DFT results

DFT-LDA predicts that a 2D sheet of ReWMoS5Se (remark: doubtful) has an E_vac − EF of 4.31 eV.
DFT (PBE) predicts that a (010)-oriented Ga2BaAs2 surface (No. 14) (15.2 Å thick film) has an E_vac − E_VBM of 4.10 eV.
PET-OMat-S (machine-learned potential) gives the (11-20) surface of ZrNbBSi (R3m) (5.1 Å film) an E_surf of 2.23 J/m^2.
DFT (PBE) gives ZrSiN2O (No. 8) a calculated E_gap of 2.85 eV.
MACE-MPA-0 (machine-learned potential) gives Mo substituting for Ta in TaAgCu2Se4 (No. 111) (substituted fraction x = 1/4) a ΔE_sub of 1.61 eV.
DFT (r2SCAN) predicts that a (001)-oriented layered perovskite VSr2O4 surface (12.6 Å thick film) has an average distance from each atom to its closest neighbor of 2.115 Å, a film thickness (nucleus to nucleus) of 10.32 Å and a smallest interatomic separation of 1.900 Å.
rVV10 gives a 2D sheet of WSeTe (No. 186) (2-layer-thick film) an average distance from each atom to its closest neighbor of 2.645 Å, a thickness t measured between outermost atomic centres of 10.40 Å and an average layer spacing d_avg of 6.869 Å.
PET-OMat-S (machine-learned potential) gives Ni3RuCoSi10 (No. 44) an E_f of -0.39 eV/atom.
DFT (PBE) predicts that the (110) surface of chalcopyrite CuAlSe2 (I-42d) (10.0 Å film) has an E_vac − E_CBM of 4.11 eV.
HSE06@PBE predicts that a sheet of CdZnCl4 (C2/m) (2 layers) has a calculated E_gap of 5.22 eV.
DFT (PBE) gives ordered Al1.5In0.5GaTe2S2 (No. 6) (remark: doubtful: the cell and its end members may not have kept one structure) an enthalpy of mixing ΔH_mix from the Pm end members In2GaTe2S2 and Al2GaTe2S2 of 3.478 meV per atom.
DFT-LDA gives Br substituting for Se in silicon diselenide (No. 15) (substituted fraction x = 1/24) (remark: doubtful: it includes the strain energy of another functional's geometry) a ΔE_sub of 0.68 eV.
DFT (r2SCAN) predicts that a neutral O vacancy (site 2 of 3) in ZrTi3O8 (C222) (36-atom cell) (remark: doubtful) has a total spin magnetic moment of the cell of 1.998 μ_B.
PBE0 predicts that a (100)-oriented Zn4ScNaN4 surface (No. 10) (17.3 Å thick film) has an E_vac − E_VBM of 4.44 eV.
DFT-LDA predicts that a (110)-oriented fluorite-type CuAl2 surface (8.1 Å thick film) (remark: doubtful: it includes the strain energy of another functional's geometry) has an E_surf of 1.54 J/m^2.
DFT (r2SCAN) predicts that the (0001) surface of Ti3Pb (P63/mmc) (4.7 Å film) has an E_vac − EF of 4.15 eV.
PBE+D3(BJ) predicts that ZrHf2Se6 (No. 12) has an average layer spacing d_avg of 6.062 Å.
PET-MAD-S 1.6+D3(BJ) (machine-learned potential) predicts that ordered Hf0.75Zr0.25SiS (No. 107) has a cell volume per atom of 16.4 A^3/atom.
DFT (r2SCAN) gives NbTa5As2P4 (No. 8) (remark: doubtful: it includes the strain energy of another functional's geometry) an E_f of -0.89 eV/atom.
DFT (PBE) predicts that a (001)-oriented Al2Co surface (No. 10) (12.7 Å thick film) has an E_vac − EF of 4.39 eV.
PBE+D3(BJ) predicts that a (0001)-oriented stannic oxide surface (No. 152) (10.4 Å thick film) has an E_vac − E_VBM of 7.18 eV. In experiments on SnO2 (P42/mnm), the ionisation energy is 7.9 eV.
WC gives a (10-10)-oriented hafnium monosilicide surface (No. 194) (12.9 Å thick film) an E_vac − EF of 4.55 eV.
hybrid DFT (HSE06) predicts that a neutral missing S atom in a sheet of tin(IV) sulfide (36-atom supercell) has a calculated maximum gap around the Fermi energy of 1.406 eV and a calculated HOMO-LUMO gap of 1.406 eV.
DFT (PBE) gives SnSi2 (P3m1) a unit-cell edge length a of 4.148 Å, a c-axis lattice parameter of 10.19 Å, a crystallographic density Dx of 3.824 g/cm3, an average distance from each atom to its closest neighbor of 2.490 Å and a shortest distance between non-H atoms of 2.361 Å.
DFT (PBE) gives Al5Co2 (No. 12) a density of states within about 0.2 eV of the Fermi energy of 0.382 states/eV per atom.
WC gives a (100)-oriented PdSeS surface (No. 29) (8.7 Å thick film) (remark: doubtful: it includes the strain energy of another functional's geometry) an E_surf of 0.65 J/m^2.
DFT (PBEsol) predicts that a (001)-oriented Ti2ZrN3 surface (No. 71) (13.8 Å thick film) has a density of states within about 0.2 eV of the Fermi energy of 0.373 states/eV per atom.
DFT (PBEsol) predicts that the (10-11) surface of Co2Ni2Cu (R-3m) (6.4 Å film) has a net magnetization of 0.96 Bohr magnetons per atom.
DFT (r2SCAN) gives a (11-20)-oriented 2H-Si0.5Ge0.5 surface (7.9 Å thick hydrogen-passivated film) an E_vac − E_CBM of 2.89 eV.
DFT (PBEsol) gives a (010)-oriented PdTiSi2 surface (No. 11) (3.5 Å thick film) an average distance from each atom to its closest neighbor of 2.454 Å, a film thickness (nucleus to nucleus) of 2.185 Å and a smallest interatomic separation of 2.318 Å.
DFT (PBEsol) predicts that Cd substituting for Ga (site 1 of 5) in ordered GaP0.4As0.6 (No. 8) (substituted fraction x = 1/15) has a unit-cell edge length a of 6.854 Å, a b lattice parameter of 3.958 Å, a c-axis lattice parameter of 16.28 Å, an average distance from the dopant site to its 4 nearest neighbors of 2.531 Å and an atomic volume change ΔΩ/Ω0 of 1.146 %.
DFT (PBE) predicts that NiCo4Fe (No. 156) (ε_biaxial = +1%, strain plane (0001)) has a density of states within about 0.4 eV of the Fermi energy of 1.028 states/eV per atom, a spin polarisation near the Fermi level of -44.70 % and a maximum spin magnetic moment on a single atom of 2.370 μ_B.